First-principles data

When As1 Bi3 La4 O4 Ti2 Zn2 (Fmm2, #42) is calculated with r²SCAN+D3(BJ) (remark: doubtful: it includes the strain energy of another functional's geometry), the mixing enthalpy with respect to P-4m2 La2TiZnAs2O2 and P-4m2 La2TiZnBi2O2 is 8.428 meV/atom.